Simulation summary

PBEsol gives TiWSi in No. 156 an E_f of 0.01 eV per atom.